cubic Ir [Fm3̄m], in hydrostatic tension / DFT-r2SCAN (remark: past the first instability in r2SCAN) / smallest elastic wave modulus under an average linear strain of 8%: 95.3 GPa / smallest elastic wave modulus under an average linear strain of 10%: 69.4 GPa
clean ZrN(100) surface with an adsorbed Ag_6 cluster, unreacted with the surface / DFT-PBEsol (remark: the same calculation in r2SCAN+rVV10 missed its lab check; a larger cell may hold a lower, longer shape) / energy of the heaped or upright form less the flat-lying form: 0.29 eV
HCOO* → HCO* + O* on W(110) / harmonic transition-state theory on RPBE//rev-vdW-DF2 (remark: the saddle has no imaginary mode on a rigid slab; the saddle is mainly another motion than the bond's breaking) / log10 of the rate constant of the forward reaction in s⁻¹ at 200 °C: 11.9 / log10 of the rate constant of the forward reaction in s⁻¹ at 300 °C: 12.1 / log10 of the rate constant of the forward reaction in s⁻¹ at 400 °C: 12.2 / log10 k_b (s⁻¹ per site, unit coverages) at 300 °C: -3.3
TiO₂ in the rutile structure with Ga on 2 of the Ti sites and 1 O site left vacant in 8 formula units, lowest arrangement found, (110) film clamped to the lattice of MoO2, space group P1, the ideal rutile cell's axes a ≤ b / r2SCAN+rVV10 (remark: this method missed its lab check; for one orientation of the dopants; the cell is polar, so this may be a frozen ferroelectric's response; r2SCAN+rVV10 missed a lab check of how strain shifts anatase's soft mode; undoped rutile TiO2 comes out much too soft) / a-axis soft-mode frequency: 68 cm⁻¹ / soft phonon frequency for polarization along b: 68 cm⁻¹ / soft-mode frequency along the c axis: 333 cm⁻¹ / soft-mode fraction of the ionic dielectric constant along a: 0.14 / fraction of the b-axis ionic permittivity due to the soft mode: 0.25 / ratio of the soft-mode dielectric strength to the ionic permittivity along c: 0.22
cubic intermetallic NiAl [Pm3̄m], shear displacement by [001] across the (110) plane / DFT-r2SCAN (remark: not checked against measurements) / unstable SFE with out-of-plane relaxation only: 1449 mJ/m² / position of the unstable stacking fault as a fraction of the slip vector (normal relaxation only): 0.5 / maximum restoring stress, relaxation along the plane normal only: 16.67 GPa
clean (010) facet of β-Ga₂O₃, ligand transfer O* + PCl3 → O-PCl2* + Cl*, which hands Cl to a top Ga atom (originally bonded to 3 O), 1.37 nm² cell / ωB97M-V//r2SCAN+rVV10 (remark: not checked against measurements; the surface is metastable, as it has a lower form) / adsorption energy before reaction (negative if bound): -1.18 eV / product energy with respect to the separated reactants: -3.54 eV
amorphous InGaZnO₄ with a low mass density of 5.24 g cm⁻³, O atom (bonded to 2 In and 1 Ga; 2.91 Å from the defect) at an O vacancy (charge 0; the missing O was bonded to 2 Ga and 1 Zn; nearest metals Ga at 1.4 Å, Ga at 1.6 Å, Zn at 2.2 Å, Ga at 3.3 Å and In at 3.3 Å) / HSE06 on r2SCAN geometries (remark: such values missed their lab check; a learned potential made the glass) / electric quadrupole coupling constant C_Q of the O-17 nucleus: 6.17 MHz
amorphous In-Ga-Zn-O (In:Ga:Zn = 1:4:1), 48 Ga atoms, defect-free, quenched sample 2 / DFT-r2SCAN (remark: not checked against measurements; a learned potential made the glass) / initial-state Ga 1s XPS shift (std. dev. over atoms): 0.27 eV / most negative deviation of the initial-state gallium 1s binding energy from its mean: -0.65 eV / most positive initial-state Ga 1s chemical shift from the average binding energy of these gallium atoms: 0.55 eV
gaseous AlMe2(NEt2), name: (diethylamido)dimethylaluminium / binary-encounter-Bethe (BEB) theory on Hartree-Fock orbitals with an ωB97M-V threshold (remark: not checked against measurements) / total electron-impact ionization cross section at 8 eV: 0.00559 Å² / total electron-impact ionization cross section at 10 eV: 0.397 Å² / total electron-impact ionization cross section at 12 eV: 0.969 Å² / total electron-impact ionization cross section at 15 eV: 2.73 Å² / total electron-impact ionization cross section at 20 eV: 7.75 Å² / total electron-impact ionization cross section at 30 eV: 14.9 Å²
polar-face SiO₂/4H-SiC interface model 4, C atom (bonded to 4 Si at 1.88 to 1.90 Å; 6.4 Å into the 4H-SiC from the interface at the Si face (0001) of 4H-SiC) in a stack / PBEsol ΔSCF on HSE06 geometries (remark: atoms' shifts narrowly missed their lab check; one small model of the interface) / C 1s XPS peak shift toward higher binding energy from the average position inside the 4H-SiC: 0.00 eV / initial-state C 1s core-level BE shift with the mean line inside the 4H-SiC taken as zero: 0.00 eV / C 1s final-state shift vs. the mean BE inside the 4H-SiC: 0.00 eV
amorphous In-Ga-Zn oxide (In:Ga:Zn = 2:1:1), Zn atom (bonded to 4 O; 3.49 Å from the defect) at an O vacancy (charge 0; the missing O was bonded to 2 Ga and 1 Zn; nearest metals Zn at 1.5 Å, Ga at 1.6 Å, Ga at 2.3 Å, Ga at 2.5 Å and Ga at 3.4 Å) / DFT-r2SCAN (remark: such values missed their lab check; a learned potential made the glass; the sign means little, as η is near 1) / ⁶⁷Zn quadrupole coupling C_Q (eQV_zz/h): 5.8 MHz / quadrupole asymmetry parameter η: 0.91
sapphire (Al₂O₃), defect pair of a substitutional magnesium impurity at the aluminum site and hydrogen at an interstitial site, charge -1, spin 1/2, about C3 symmetry, nucleus: Mg with 1 H at 1.90 Å and 6 O at 1.99 to 2.07 Å, part of the defect, 1.9 Å from the atom with the most spin / DD-PBE0 on HSE06 geometries (remark: this charge is never the stable one; the isotropic part lacks core polarization) / ²⁵Mg isotropic hyperfine coupling constant: 2.03 MHz / b(²⁵Mg) = (A∥ − a)/2: -1.03 MHz
an N dangling bond (backed by three Ga) near the interface of Si3N4 on the polar faces of GaN, 1.0 Å into the GaN from interface 2, the N face, (000-1), of GaN against Si3N4, Fermi level at the VBM of GaN, against H2 molecules / DFT-HSE06 (remark: one site in one model; the defect moves or rebonds away from this site; not checked against measurements) / defect formation energy at charge +1, measured from the H-passivated configuration of the site: 0.11 eV / defect formation energy at charge -1, measured from the H-passivated configuration of the site: 2.85 eV
tetragonal AsCuHfSi [P4/nmm], r2SCAN structure / r2SCAN + Boltzmann transport with a constant mean free path (remark: this method missed its lab check; the bands' parts of the mean Hall coefficient nearly cancel, so unequal scattering could change even its sign; so anisotropic that a polycrystal's value can lie far from the mean) / apparent carrier density 1/(e·abs(⟨R_H⟩)) at 295 K: 0.990 ×10²² cm⁻³ / Hall mobility μ_H at 295 K per nanometer of mean free path: 2.13 cm²/(V s)
amorphous Ta2O5 with 4.7 OH per nm², (1-ethyl-1,4-cyclohexadiene)(ethylbenzene)ruthenium adsorbed, 1.27 nm² cell / transition-state theory on r2SCAN+rVV10 (remark: not checked against measurements; one patch of a glass that a learned potential made; the slab has a lower form) / Arrhenius desorption activation energy of the intact molecule at 250 °C: 1.35 eV / log10(ν_des / s⁻¹) for desorption of the intact molecule at 250 °C: 18.5 / log10 of the rate coefficient for molecular desorption in s⁻¹ at 150 °C: 2.4 / log10 of the rate coefficient for molecular desorption in s⁻¹ at 250 °C: 5.5 / log10 of the rate coefficient for molecular desorption in s⁻¹ at 350 °C: 7.6 / log10 of the rate coefficient for molecular desorption in s⁻¹ at 450 °C: 9.1
aqueous conversion of [VO2(C2H3O2)(OH)]⁻ (tetrahedral, singlet, ligand bound by 1 carboxyl O) to [VO2(C2H3O2)(OH)]⁻ (trigonal bipyramidal, singlet, ligand bound by 2 carboxyl O), ligand, in any protonation state: acetate / ωB97M-V/SMD//B3LYP-D4 with no outer waters (remark: not checked against measurements) / standard Gibbs free energy change at 25 °C: 6.0 kJ/mol
Ag on W's site in free-standing monolayer 2H-WS2 / rev-vdW-DF2 (remark: such values missed their lab check) / (+/0) level relative to the valence band maximum: 0.25 eV / (+/0) level's depth below the conduction band minimum: 1.62 eV / position of the +1/0 defect transition level relative to E_vac: -5.68 eV / (0/−) level relative to the valence band maximum: 1.19 eV / (0/−) level's depth below the conduction band minimum: 0.68 eV / position of the 0/-1 defect transition level relative to E_vac: -4.74 eV
gas-phase dissociative electron attachment e⁻ + Nb(OEt)2 → Nb(OEt) + OEt⁻ / B2GP-PLYP-D3(BJ)//ωB97X-D3(BJ) (remark: not checked against measurements) / thermochemical threshold at 0 K: 3.74 eV
amorphous In-Ga-O with In:Ga = 1:2, Ga atom (neighbours O at 1.87, 1.97, 2.03 and 2.10 Å; H at 1.55 Å; nearest metal Ga at 2.78 Å; 1.55 Å from the defect) at interstitial H (charge -1; as H on metal; nearest metals Ga at 1.5 Å, Ga at 2.2 Å, Ga at 2.8 Å, Ga at 3.1 Å and Ga at 3.7 Å) / DFT-r2SCAN (remark: such values missed their lab check; a learned potential made the glass; usually not the lowest form at this charge; includes a lasting rearrangement of the glass) / NQCC C_Q for Ga-71: -29.7 MHz / quadrupole asymmetry parameter η: 0.23
Co/Si-terminated CoSi₂(110) with an adlayer of P atoms, 1.21 nm² cell / rev-vdW-DF2 (remark: at best metastable in rev-vdW-DF2; lies above a mixture of thinner and denser layers in rev-vdW-DF2) / surface work function at 15.7 adsorbates/nm²: 4.68 eV / mean Bader partial charge summed over each adsorbate, at 15.7 adsorbates per square nanometer: -0.23 e
gaseous AlMe2(nPr)⁺, doublet, cation of: dimethyl(propyl)aluminium / ωB97X-D3(BJ) / shortest distance from the central aluminum atom to a ligand carbon atom: 1.920 Å / maximum centre-to-ligand Al–C distance: 2.234 Å / smallest C–Al–C bond angle: 107 degrees / maximum C-Al-C angle: 144 degrees
adsorbate-free β-Si₃N₄(0001), surface N atom (bonded to 3 Si, and to Hf of the adsorbate; 1.7 Å below the adsorbate-free surface's top heavy atom; one of 6 alike) beside the adsorbed product of the step HfCl3* → HfCl2* + Cl* (earlier: HfCl4 dissociates at its bond to Cl), coverage 0.67 per nm² / r2SCAN ΔSCF on r2SCAN+rVV10 geometries (remark: its lab check passed, but had no case like this; the surface is metastable, as it has a lower form; the product may have lower forms) / N 1s BE (vs. E_vac of the adsorbate-free surface, one-point calibration to experiment): 402.98 eV / XPS chemical shift of N 1s from the substrate component: 0.34 eV / initial-state component of the N 1s binding energy shift with respect to the substrate line: 0.54 eV / ΔBE_final(N 1s) vs. substrate peak: -0.20 eV
cubic BN [F4̄3m], lithium at an interstitial site, in the lowest form on its migration path / DFT-r2SCAN (remark: not checked against measurements) / one third of the trace of the isotropic elastic dipole tensor, Tr(P)/3, in the +1 charge state with the Fermi energy at the valence-band edge (positive if the defect expands the lattice): 14.4 eV
2H-Se₂W [P6₃/mmc], defect pair of a substitutional oxygen impurity at the selenium site and a substitutional oxygen impurity at the selenium site, 2H polytype, at the measured lattice, charge 0, atom: Se with 3 W at 2.52 to 2.55 Å and 1 O at 3.23 Å, 3.2 Å from the defect / HSE06 ΔSCF on r2SCAN geometries (remark: such values missed their lab check, which had only other elements) / Se 3d core-level shift relative to the perfect crystal: 0.05 eV